Calculated properties

LaSc5Al4 [P4/mmm] was studied in r2SCAN, where its aluminum 3p occupation number per atom equals 2.4 and its occupied Al 3p band centre relative to EF equals -2.64 eV. Cs2PtVS4 [Fddd] was studied in r2SCAN+rVV10, where its cesium 5p occupation number per atom equals 6.0, its occupied Cs 5p band center relative to the valence band maximum equals -8.57 eV, its platinum 5d occupation number per atom equals 8.6, its occupied Pt 5d band center relative to the valence band maximum equals -3.34 eV, its vanadium 3d occupation number per atom equals 3.8 and its occupied V 3d band center relative to the valence band maximum equals -2.85 eV. Sr4PtTi3O12 [P4/m] was studied in r2SCAN, where its platinum 5d occupation number per atom equals 7.5, its occupied Pt 5d band center relative to the valence band maximum equals -4.18 eV, its titanium 3d occupation number per atom equals 2.0, its occupied Ti 3d band center relative to the valence band maximum equals -3.88 eV, its oxygen 2p occupation number per atom equals 5.1 and its occupied O 2p band center relative to the valence band maximum equals -2.94 eV. K2NaGeF8 [P-1] was studied in r2SCAN, where its fluorine 2p occupation number per atom equals 5.6 and its occupied F 2p band center relative to the valence band maximum equals -1.38 eV. Mg3HgSe4 [Pmn21] was studied in r2SCAN+rVV10, where its mercury 5d occupation number per atom equals 10, its occupied Hg 5d band center relative to the valence band maximum equals -5.82 eV, its selenium 4p occupation number per atom equals 5.3 and its occupied Se 4p band center relative to the valence band maximum equals -1.60 eV. Within r2SCAN, Sc3NiC4 [Immm] is found to have a scandium 3d occupation number per atom of 1.8, an occupied Sc 3d band centre relative to EF of -3.06 eV, a nickel 3d occupation number per atom of 8.6, an occupied Ni 3d band centre relative to EF of -2.75 eV, a carbon 2p occupation number per atom of 3.4 and an occupied C 2p band centre relative to EF of -4.47 eV. Within r2SCAN, SrSeO4 [Cmcm] is found to have a selenium 4p occupation number per atom of 1.4, an occupied Se 4p band center relative to the valence band maximum of -5.02 eV, an oxygen 2p occupation number per atom of 4.9 and an occupied O 2p band center relative to the valence band maximum of -1.90 eV. Within r2SCAN, NbNiGa [F-43m] is found to have a niobium 4d occupation number per atom of 4.2, an occupied Nb 4d band center relative to the valence band maximum of -2.36 eV, a nickel 3d occupation number per atom of 8.7, an occupied Ni 3d band center relative to the valence band maximum of -2.76 eV, a gallium 4s occupation number per atom of 1.1 and an occupied Ga 4s band center relative to the valence band maximum of -6.92 eV. Within r2SCAN, perovskite YRuO3 is found to have an yttrium 4d occupation number per atom of 1.2, an occupied Y 4d band center relative to the valence band maximum of -5.13 eV, a ruthenium 4d occupation number per atom of 6.3, an occupied Ru 4d band center relative to the valence band maximum of -2.76 eV, an oxygen 2p occupation number per atom of 4.9 and an occupied O 2p band center relative to the valence band maximum of -4.83 eV. YAg2BiS4 [P2/m] was studied in r2SCAN, where its silver 4d occupation number per atom equals 9.9, its occupied Ag 4d band center relative to the valence band maximum equals -3.36 eV, its yttrium 4d occupation number per atom equals 1.7, its bismuth 6s occupation number per atom equals 2.0, its occupied Bi 6s band center relative to the valence band maximum equals -10.51 eV and its bismuth 6p occupation number per atom equals 2.1. Within r2SCAN, Mg3ZnGa [P1] is found to have a zinc 3d occupation number per atom of 10, an occupied Zn 3d band centre relative to EF of -7.60 eV, a gallium 4s occupation number per atom of 1.7, an occupied Ga 4s band centre relative to EF of -6.28 eV, a gallium 4p occupation number per atom of 3.5 and an occupied Ga 4p band centre relative to EF of -2.66 eV. IrPt3 [P4/nmm] was studied in r2SCAN, where its iridium 5d occupation number per atom equals 7.8, its occupied Ir 5d band centre relative to EF equals -3.96 eV, its platinum 5d occupation number per atom equals 8.9 and its occupied Pt 5d band centre relative to EF equals -3.51 eV. Within r2SCAN, MgPd4Sn5 [C2/m] is found to have a palladium 4d occupation number per atom of 9.4, an occupied Pd 4d band centre relative to EF of -3.70 eV, a tin 5s occupation number per atom of 1.5, an occupied Sn 5s band centre relative to EF of -7.63 eV, a tin 5p occupation number per atom of 2.6 and an occupied Sn 5p band centre relative to EF of -3.73 eV. Mg3Rh2PdSn3 [P-62m] was studied in r2SCAN, where its rhodium 4d occupation number per atom equals 8.6, its occupied Rh 4d band centre relative to EF equals -2.45 eV, its palladium 4d occupation number per atom equals 9.6, its occupied Pd 4d band centre relative to EF equals -3.71 eV, its tin 5s occupation number per atom equals 1.5 and its occupied Sn 5s band centre relative to EF equals -7.93 eV. PtSn6Sb [C2/m] was studied in r2SCAN, where its antimony 5s occupation number per atom equals 1.6, its occupied Sb 5s band centre relative to EF equals -9.67 eV, its antimony 5p occupation number per atom equals 3.3 and its occupied Sb 5p band centre relative to EF equals -3.42 eV. NaMgAsTe3 [P21/m] was studied in r2SCAN+rVV10, where its arsenic 4s occupation number per atom equals 1.9, its occupied As 4s band center relative to the valence band maximum equals -10.20 eV, its arsenic 4p occupation number per atom equals 2.9, its occupied As 4p band center relative to the valence band maximum equals -3.54 eV, its tellurium 5s occupation number per atom equals 1.9 and its occupied Te 5s band center relative to the valence band maximum equals -10.41 eV. Within r2SCAN+U, K3Zn2MnF9 [P4/mmm] is found to have a fluorine 2p occupation number per atom of 5.8 and an occupied F 2p band center relative to the valence band maximum of -4.44 eV. PdAg4Au4 [I4/mmm] was studied in r2SCAN, where its palladium 4d occupation number per atom equals 9.5, its occupied Pd 4d band centre relative to EF equals -2.16 eV, its silver 4d occupation number per atom equals 9.9, its occupied Ag 4d band centre relative to EF equals -4.54 eV, its gold 5d occupation number per atom equals 9.8 and its occupied Au 5d band centre relative to EF equals -4.22 eV. LuGa(BO3)2 [R-3] was studied in r2SCAN, where its lutetium 5d occupation number per atom equals 1.1, its occupied Lu 5d band center relative to the valence band maximum equals -3.21 eV, its lutetium 4f occupation number per atom equals 14, its occupied Lu 4f band center relative to the valence band maximum equals -1.79 eV, its gallium 4s occupation number per atom equals 0.5 and its occupied Ga 4s band center relative to the valence band maximum equals -6.44 eV. La2Rh5SnB2 [P4/mbm] was studied in r2SCAN, where its lanthanum 5d occupation number per atom equals 2.2, its occupied La 5d band centre relative to EF equals -3.49 eV, its lanthanum 4f occupation number per atom equals 0.3, its occupied La 4f band centre relative to EF equals -2.53 eV, its rhodium 4d occupation number per atom equals 8.2 and its occupied Rh 4d band centre relative to EF equals -2.88 eV. SrMg2P2 [P-3m1] was studied in r2SCAN, where its phosphorus 3p occupation number per atom equals 5.0 and its occupied P 3p band center relative to the valence band maximum equals -1.60 eV. PbFeMo2O8 [C2/m] was studied in r2SCAN+U, where its molybdenum 4d occupation number per atom equals 3.4, its occupied Mo 4d band center relative to the valence band maximum equals -5.71 eV, its oxygen 2p occupation number per atom equals 4.8 and its occupied O 2p band center relative to the valence band maximum equals -4.17 eV. Rb4Ni3F10 [I4/mmm] was studied in r2SCAN+U, where its rubidium 4p occupation number per atom equals 6.0, its occupied Rb 4p band center relative to the valence band maximum equals -7.54 eV, its nickel 3d occupation number per atom equals 8.1, its occupied Ni 3d band center relative to the valence band maximum equals -1.51 eV, its fluorine 2p occupation number per atom equals 5.8 and its occupied F 2p band center relative to the valence band maximum equals -2.13 eV. Na4BaBr6 [Cmcm] was studied in r2SCAN+rVV10, where its barium 5p occupation number per atom equals 6.0, its occupied Ba 5p band center relative to the valence band maximum equals -11.11 eV, its bromine 4p occupation number per atom equals 5.8 and its occupied Br 4p band center relative to the valence band maximum equals -1.00 eV.